DFT results

## α-cristobalite SiO2(101) surface with 4.9 single silanol groups per nm², band of the symmetric N-C stretch of CH3 bonded to N (2 modes per cell) at the reacting site after the step O-Mo(NMe2)3* → O-MoH(NMe2)2* + MeN=CH2 (earlier: Mo(NMe2)4 binds at O-H and loses NMe2 as HNMe2), 1.6 nm² cell
r2SCAN+rVV10 results
remark: not checked against measurements; the product may have lower forms
infrared intensity I⊥ (per cell, field perpendicular to the surface plane): 85 km/mol